DFT results

Q: What does r2SCAN give for Sc5InN6 [P2/m]?
A: The cell length a is 5.557 angstrom, the lattice constant b is 3.213 angstrom and the lattice constant c is 7.848 angstrom.

Task: estimate the HSE06 result for the point defect As_S (site 1 of 3) in K2Sn2S5 [C2/c, monoclinic] (1 of 20 replaced).
Answer: substitutional energy 1.79 eV

Task: estimate the HSEsol result for the point defect Sb_W (next to 6 S) in W3VS7Te [P1, triclinic] (1 of 6 replaced).
Answer: DOS within ~0.4 eV of EF 0.152 states/eV per atom

Q: What does r2SCAN give for Lu2VBiO8 [I-4] (remark: doubtful: the cell and its end members may not have kept one structure)?
A: The ΔE_mix vs. I41/a LuVO4 and I41/a LuBiO4 is 25.98 meV/atom.

Task: estimate the rev-vdW-DF2 result for Bi4Sb2Se9 [P-1, triclinic].
Answer: ΔE_mix vs. R-3m Bi2Se3 and R-3m Sb2Se3 -0.627 meV/atom

Q: What does LDA give for the neutral point defect P_As in Ga4P3As [P222_1, orthorhombic] (32-site supercell, all Δμ = 0 relative to the elemental phases) (remark: doubtful: it includes the strain energy of another functional's geometry)?
A: The ΔEf is -0.14 eV.

Task: estimate the LDA result for the Ba2SnGe (010) surface [Amm2, orthorhombic] (5.2 Å slab).
Answer: electron affinity (EA) 1.15 eV

Q: What does LDA give for a neutral Al vacancy (8-fold site) in Ni2AgAl3 [P4/mmm] (24-atom cell)?
A: The DOS within ~0.4 eV of EF is 0.406 states/eV per atom.

Task: estimate the HSE03 result for the GaVO4 (110) surface [Cmcm, orthorhombic] (4.6 Å slab).
Answer: calculated E_gap 3.76 eV

Task: estimate the HSE06 result for the Cs3IrH6 (110) surface [Fm-3m, cubic] (6.3 Å slab).
Answer: calculated smallest direct gap 2.415 eV

Q: What does r2SCAN give for the (010) surface of Nb2VSe4 [C2/m] (5.2 Å film) (remark: not the ground state; doubtful)?
A: The average nearest-neighbor distance is 2.486 angstrom, the distance between the top and bottom atomic planes of the slab is 4.276 angstrom and the shortest nearest-neighbor distance is 2.215 angstrom.

Task: estimate the PBEsol result for LaGdCd6 [P-6m2].
Answer: V/N 23.9 Å³/atom

Task: estimate the HSE06 result for Mo5Ag2 [I4/mmm, tetragonal].
Answer: DOS within ~0.4 eV of EF 0.651 states/eV per atom

Task: estimate the r2SCAN+rVV10 result for the neutral point defect As_Al (site 3 of 5) in InAl7As8 [Pmm2, orthorhombic] (32-site supercell, all Δμ = 0 relative to the elemental phases).
Answer: ΔEf 2.63 eV

Q: What does r2SCAN+rVV10 give for FeSn2 [Fmmm, orthorhombic]?
A: The DOS within ~0.4 eV of EF is 0.402 states/eV per atom and the largest local spin magnetic moment μ_spin is 2.516 μB.
Experiment gives FeSn2 (tetragonal, I4/mcm) an ordered moment of 1.6 μB (for Fe, neutron diffraction).

Task: estimate the LDA result for the (001) surface of NiSe [P42/mnm] (10.7 Å film).
Answer: vacuum work function 5.19 eV

Task: estimate the EV93 result for the La3NiSi3 (010) surface [Imm2, orthorhombic] (8.7 Å slab).
Answer: DOS within ~0.2 eV of EF 1.030 states/eV per atom

Task: estimate the r2SCAN result for the LaTa2Fe3 (110) surface [P4/mmm, tetragonal] (10.7 Å slab) (remark: doubtful: the cells may be in different spin or electronic states, so their differences needn't come from the stated change).
Answer: E_surf 1.31 J m-2

Task: estimate the r2SCAN result for the LiVF6 (100) surface [C2/m, monoclinic] (11.3 Å slab).
Answer: electron affinity (EA) 7.07 eV

Task: estimate the PBEsol result for the neutral point defect Pt_Mg in MgWPt2 [P4/mmm, tetragonal] (cell size N_atoms = 32).
Answer: DOS within ~0.4 eV of EF 0.476 states/eV per atom

Task: estimate the HSE12s result for a two-dimensional crystal of CdBr2 [R-3m, rhombohedral] (3-layer stack).
Answer: electron affinity (EA) 3.86 eV

Task: estimate the PBEsol result for the point defect Cu_Cr in Cr2Mn3Al [P4/mmm, tetragonal] (1 of 8 replaced).
Answer: DOS within ~0.4 eV of EF 0.904 states/eV per atom, spin polarization ratio near the Fermi energy -15.50 %, net spin magnetization integrated over the cell 3.816 μB and largest local spin magnetic moment μ_spin 0.797 μB

Task: estimate the rVV10 result for the point defect Mn_Sb in tetradymite-type Sb2SeTe2 (1 of 14 replaced).
Answer: calculated ε(lowest unoccupied) − ε(highest occupied) 0.000 eV

Task: estimate the LDA result for the neutral point defect Va_Te (site 5 of 7) in HfZr3SeTe7 [Pm, monoclinic] (cell size N_atoms = 24).
Answer: DOS within ~0.4 eV of EF 0.475 states/eV per atom

Task: estimate the PBEsol result for Co7Ni2 [P-31m, trigonal].
Answer: E_f 0.01 eV per atom

Task: estimate the r2SCAN result for the Ir4Ni (100) surface [I4/m, tetragonal] (6.0 Å slab).
Answer: DOS within ~0.2 eV of EF 1.447 states/eV per atom

Q: What does LDA give for the (11-20) surface of α-MoB2 [P6/mmm] (6.0 Å film)?
A: The DOS within ~0.2 eV of EF is 0.515 states/eV per atom.

Task: estimate the LDA result for the point defect In_Al in YCuAl [P31m, trigonal] (1 of 9 replaced) (remark: doubtful: it includes the strain energy of another functional's geometry).
Answer: substitutional energy 0.05 eV

Q: What does HSE06 give for a (001)-cut slab of TlCO2H (thickness: approx. 9 Å)?
A: The ionization potential is 6.97 eV.

Task: estimate the PBEsol result for CsPbIBr2 [Cmc21].
Answer: electron effective mass 0.52 m0

Q: What does HSE12 give for a two-dimensional crystal of AsP3 [Pm, monoclinic] (2-layer stack) (remark: doubtful)?
A: The electron affinity (EA) is 3.82 eV.

Q: What does HSE06 give for the La2PAs (11-20) surface [R-3m, rhombohedral] (8.5 Å slab) (remark: doubtful: this k-mesh is coarse for a metal)?
A: The ionization potential is 3.71 eV.